Calculated properties

With r²SCAN (CP2K, on a learned potential's structure), we obtain for a Σ3 (112) twin boundary in molybdenum with sulfur replacing the host atom at the crowded site an area-specific resistance of 1.395 fΩ m². Calculations on the In-doped a-Ti₀.₅₀(Si,Ge)0.50/Si₀.₅Ge₀.₅ contact (wide sample 9, dopant on Si site 1 in plane 3, coordination: 2 Ge + 2 Si) with PET-MAD (a learned potential, unrelaxed) yield a segregation energy E_seg from the bulk of 0.162 eV. Calculations on oxygen on a monolayer of Re on Pd(111) at -4.9% strain with r²SCAN (VASP, four layers) yield an E_ads(O) at 1/4 ML of -3.27 eV, a differential Ead of O (θ from 1/4 to 1/2 ML) of -3.09 eV, a differential O adsorption energy from 1/2 to 1 ML of -2.77 eV, a work function at 1/4 ML relative to the clean surface of 0.03 eV and an O–surface stretching frequency at 1/4 ML of 596 cm-1. Calculations on the Σ5(210) grain boundary of Cu doped interstitially with C at site 2 with LDA (SIESTA, unrelaxed, basis: double-ζ polarised, mesh ang: 28, transmission mesh ang: 130) yield an area-specific resistance of 0.7958 fΩ m². Calculations on oxygen on Mo(110) at +2% strain with PET-MAD (a learned potential) yield an E_ads(O) at 1/4 ML of -5.09 eV, a differential Ead of O (θ from 1/4 to 1/2 ML) of -4.88 eV, a differential O adsorption energy from 1/2 to 1 ML of -4.28 eV and an O–surface stretching frequency at 1/4 ML of 463 cm-1. Calculations on oxygen on a monolayer of Pt on Ir(111), after 3 L of O2 at 350 K with kinetic Monte Carlo on r²SCAN (VASP) yield an oxygen coverage of 0.00 ML. With r²SCAN (VASP, relaxed, force limit: 0.01), we obtain for Ga for Si in plane 2 (site 1, with 2 Ge and 2 Si as neighbours) at a contact of amorphous Ti0.33(Si,Ge)0.67 on Si0.5Ge0.5, sample 2 a segregation energy E_seg from the bulk of 0.019 eV, a change in n-type Schottky barrier height of 0.305 eV and an extra volume due to the impurity atom of 0.373 Å³. With the mean of r²SCAN and BEEF-vdW, we obtain for atomic oxygen on a +6.5% strained Ag(111) surface an E_ads(O) at 1/4 ML of -0.73 eV, a work function at 1/4 ML relative to the clean surface of 1.03 eV and an E(swapped) − E(unswapped) for the top two layers under oxygen of 0.00 eV/atom. With r²SCAN (VASP, relaxed), we obtain for As for Si in plane 4 (site 3, with 2 Ge and 2 Si as neighbours) at a contact of amorphous Ti0.50(Si,Ge)0.50 on Si0.5Ge0.5, wide sample 3 a segregation energy E_seg from the bulk of -0.801 eV, a change in n-type Schottky barrier height of -0.286 eV and an extra volume due to the impurity atom of 3.24 Å³. Calculations on indium replacing silicon at site 4 (surrounded by 1 Ti and 4 Si) in atomic plane 2 of sample 22 of an amorphous Ti₀.₅₀Si₀.₅₀ contact on silicon with PET-MAD (a learned potential, unrelaxed) yield a segregation energy E_seg from the bulk of -1.04 eV. With PET-MAD (a learned potential), we obtain for P hopping along Si³⁺-O-Ge(for Si⁴⁺) at a rough Si(001)/SiO2 interface (across 28: Si-O-Si 163°) with charge +1 a formation energy referenced to the atom in crystalline Si and the host in the same charge state of 4.02 eV and a reaction energy of the hop of -0.414 eV. Calculations on the O–Si⁴⁺–O hop of P around site 113 (∠Si–O–Si = 148° and 147°) in a-SiO₂ with one VO with HSE06 hybrid DFT yield a formation energy with respect to the atom in crystalline silicon of 3.20 eV, a reaction energy of the hop of -0.658 eV and a migration barrier of 0.976 eV.